Formula  Case  Theory  Remark  Result
amorphous InGaZnO4 (cooled at 3 K/ps)  hydroxyl's O at interstitial H (charge +1)  LAK on r2SCAN geometries  such values missed their lab check; a learned potential made the glass; some sites include a lasting rearrangement of the glass  unsigned ¹⁷O QCC (C_Q), avg. of 26 sites 5.54 MHz; lower end of the range of ¹⁷O C_Q magnitudes across 26 sites 3.10 MHz; maximum absolute nuclear quadrupole coupling constant C_Q of oxygen-17 among 26 sites 7.45 MHz; standard deviation (1σ) of the magnitude of the ¹⁷O quadrupolar coupling constant C_Q over 26 sites 0.95 MHz; ¹⁷O NMR quadrupolar coupling magnitude abs(C_Q), averaged over the 4 sites with 2 O–In and 1 O–Zn bonds each 5.96 MHz; ¹⁷O NMR quadrupolar coupling magnitude abs(C_Q), averaged over the 3 sites with 1 O–In and 1 O–Ga bonds each 5.34 MHz
amorphous InGaZnO_x (In/Ga/Zn molar ratio 2/1/1)  O atom (of those within 4 Å) whose 1s level changes most at an O vacancy holding one H (charge -1; with two electrons trapped on metals)  DFT-r2SCAN  such values missed their lab check; a learned potential made the glass; most sites may ionize in a larger cell; some sites aren't minima in HSE06; some sites include a lasting rearrangement of the glass; most sites are probably less stable than at charge +1  unsigned ¹⁷O QCC (C_Q), avg. of 17 sites 4.13 MHz; lower end of the range of ¹⁷O C_Q magnitudes across 17 sites 1.59 MHz; maximum absolute nuclear quadrupole coupling constant C_Q of oxygen-17 among 17 sites 6.13 MHz; standard deviation (1σ) of the magnitude of the ¹⁷O quadrupolar coupling constant C_Q over 17 sites 1.38 MHz; ¹⁷O NMR quadrupolar coupling magnitude abs(C_Q), averaged over the 4 sites with 2 O–In and 1 O–Ga bonds each 5.07 MHz; size of the quadrupole coupling C_Q of ¹⁷O (mean over the 3 sites where it's bonded to 3 In) 5.25 MHz
amorphous In-Ga-Zn oxide (In:Ga:Zn = 1:1:4)  hydroxyl's O at interstitial H (charge -1; with two electrons trapped on metals)  HSE06 on r2SCAN geometries  such values missed their lab check; a learned potential made the glass; most sites may ionize in a larger cell; some sites aren't minima in HSE06; some sites include a lasting rearrangement of the glass; most sites are probably less stable than at charge +1  unsigned ¹⁷O QCC (C_Q), avg. of 16 sites 5.39 MHz; lower end of the range of ¹⁷O C_Q magnitudes across 16 sites 3.43 MHz; maximum absolute nuclear quadrupole coupling constant C_Q of oxygen-17 among 16 sites 6.84 MHz; standard deviation (1σ) of the magnitude of the ¹⁷O quadrupolar coupling constant C_Q over 16 sites 0.88 MHz
amorphous InGaZnO_x (In/Ga/Zn molar ratio 1/3/6)  hydroxyl's O at interstitial H (charge -1; with two electrons trapped on metals)  HSE06 on r2SCAN geometries  such values missed their lab check; a learned potential made the glass; some sites may ionize in a larger cell; some sites include a lasting rearrangement of the glass; most sites are probably less stable than at charge +1  unsigned ¹⁷O QCC (C_Q), avg. of 16 sites 5.50 MHz; lower end of the range of ¹⁷O C_Q magnitudes across 16 sites 3.96 MHz; maximum absolute nuclear quadrupole coupling constant C_Q of oxygen-17 among 16 sites 7.58 MHz; standard deviation (1σ) of the magnitude of the ¹⁷O quadrupolar coupling constant C_Q over 16 sites 1.01 MHz; ¹⁷O NMR quadrupolar coupling magnitude abs(C_Q), averaged over the 6 sites with 1 O–Ga and 2 O–Zn bonds each 5.05 MHz; size of the quadrupole coupling C_Q of ¹⁷O (mean over the 3 sites where it's bonded to 2 Zn) 5.69 MHz
amorphous Ga-Zn oxide (Ga:Zn = 1:1)  O atom (of those within 4 Å) whose 1s level changes most at interstitial H (charge -1)  DFT-r2SCAN  such values missed their lab check; a learned potential made the glass; some sites include a lasting rearrangement of the glass; most sites probably have a lower form  unsigned ¹⁷O QCC (C_Q), avg. of 8 sites 4.05 MHz; lower end of the range of ¹⁷O C_Q magnitudes across 8 sites 2.00 MHz; maximum absolute nuclear quadrupole coupling constant C_Q of oxygen-17 among 8 sites 5.35 MHz; standard deviation (1σ) of the magnitude of the ¹⁷O quadrupolar coupling constant C_Q over 8 sites 1.00 MHz
amorphous In-Ga-O with In:Ga = 3:1  hydroxyl's O at interstitial H (charge +1)  LAK on r2SCAN geometries  such values missed their lab check; a learned potential made the glass; some sites aren't minima in HSE06; some sites include a lasting rearrangement of the glass  unsigned ¹⁷O QCC (C_Q), avg. of 16 sites 5.50 MHz; lower end of the range of ¹⁷O C_Q magnitudes across 16 sites 4.12 MHz; maximum absolute nuclear quadrupole coupling constant C_Q of oxygen-17 among 16 sites 7.16 MHz; standard deviation (1σ) of the magnitude of the ¹⁷O quadrupolar coupling constant C_Q over 16 sites 0.92 MHz; ¹⁷O NMR quadrupolar coupling magnitude abs(C_Q), averaged over the 4 sites with 2 O–In and 1 O–Ga bonds each 5.10 MHz; size of the quadrupole coupling C_Q of ¹⁷O (mean over the 9 sites where it's bonded to 3 In) 5.32 MHz
amorphous form of In₂O₃  hydroxyl's O at interstitial H (charge -1; with two electrons trapped on metals)  DFT-r2SCAN  such values missed their lab check; a learned potential made the glass; most sites may ionize in a larger cell; some sites aren't minima in HSE06; most sites include a lasting rearrangement of the glass; most sites are probably less stable than at charge +1  unsigned ¹⁷O QCC (C_Q), avg. of 16 sites 4.96 MHz; lower end of the range of ¹⁷O C_Q magnitudes across 16 sites 3.36 MHz; maximum absolute nuclear quadrupole coupling constant C_Q of oxygen-17 among 16 sites 6.39 MHz; standard deviation (1σ) of the magnitude of the ¹⁷O quadrupolar coupling constant C_Q over 16 sites 0.92 MHz
amorphous InGaZnO_x (In/Ga/Zn molar ratio 1/2/1)  O atom (of those within 4 Å) whose 1s level changes most at interstitial H (charge -1)  DFT-r2SCAN  such values missed their lab check; a learned potential made the glass; most sites include a lasting rearrangement of the glass; most sites probably have a lower form  unsigned ¹⁷O QCC (C_Q), avg. of 15 sites 3.72 MHz; lower end of the range of ¹⁷O C_Q magnitudes across 15 sites 2.66 MHz; maximum absolute nuclear quadrupole coupling constant C_Q of oxygen-17 among 15 sites 5.43 MHz; standard deviation (1σ) of the magnitude of the ¹⁷O quadrupolar coupling constant C_Q over 15 sites 0.87 MHz